Computed values

| crystal | space group | case | theory | remark | result |
|---|---|---|---|---|---|
| Na2ThAs2 | P-3m1 | - | vdW-DF-cx | - | energy of formation -0.81 eV per atom |
| Sc3Zr | P-6m2 | - | r²SCAN | - | energy of formation 0.00 eV per atom |
| B20 RuGe | P213 | - | HISS | without LO-TO splitting | top optical phonon 316 cm⁻¹ |
| ordered V2Si0.25Ge0.75 | P422 | - | HSE06 | - | elastic constant C33 357.7 GPa; elastic constant C44 99.47 GPa; Poisson's ratio (Hill average) 0.303; longitudinal speed of sound in a polycrystal 6.861 km/s; transverse speed of sound in a polycrystal 3.644 km/s; elastic Debye temperature 508.5 K |
| CoBa2SbO6 | Fm-3m | - | PBEsol | not the ground state | computed band gap 0.00 eV |
| GaAlSrPo4 | I222 | - | PET-MAD-S 1.6 (machine-learned potential) | - | shear modulus (Hill average) 13.55 GPa; Young's modulus (Hill average) 34.47 GPa; highest zone-centre vibration of the computed cell 299.6 cm⁻¹; energy of mixing from SrAl2Po4 and SrGa2Po4 in the I422 structure 1.504 meV/atom; Poisson's ratio (Hill average) 0.272; longitudinal speed of sound in a polycrystal 2.535 km/s |
| Ag2InSnSb2 | R3m | -1.5% uniaxial strain along [0001] | PET-OMat-S (machine-learned potential) | - | energy relative to the unstrained cell 0.482 meV/atom; uniaxial stress, positive in tension -0.353 GPa |
| InLaSe2 | Pmn21 | - | PET-OMat-S (machine-learned potential) | - | lowest optical phonon at the zone centre (negative if imaginary) 40.58 cm⁻¹ |
| Ru2Mg2P | P4/mbm | - | PBEsol | without LO-TO splitting | top optical phonon 428 cm⁻¹ |
| ZnCu3 | Pmm2 | - | PBEsol | - | resistivity at 300 K 3.1 μΩ cm |
| Co2LaSiAs | I4mm | - | PET-OMat-S (machine-learned potential) | - | lowest optical phonon at the zone centre (negative if imaginary) 130.7 cm⁻¹ |
| Pt2B | P63/mmc | - | r2SCAN+SOC | - | computed band gap 0.00 eV |